crystal  system  functional  remark  valence band discontinuity, Ev(In0.5Ga0.5As) − Ev(amorphous Al2O3) [eV]  E_CBM(a-Al2O3) − E_CBM(In0.5Ga0.5As) [eV]
stack of Al2O3 on In0.5Ga0.5As(110)  interface 2, the lower (110) face of In0.5Ga0.5As against Al2O3  r2SCAN meta-GGA  one small model of the interface; the alloy is an ordered stand-in; the same calculation in HSE06 missed its lab check  2.63  1.56